DFT results

When the tetragonal (P42/nmc) phase of HfO₂ doped with Lu on 6.25% of cation sites, with 1.56% of the O sites vacant for charge compensation (-2% biaxial strain relative to the polar phase's (001) plane, lowest-energy orientation for this phase, one Hf₃₀Lu₂O₆₃ SQS cell) is calculated with r2SCAN+rVV10, the average Born effective charge of Lu is 3.94 e, the average Born effective charge of Hf is 5.27 e and the average Born effective charge of O is -2.63 e.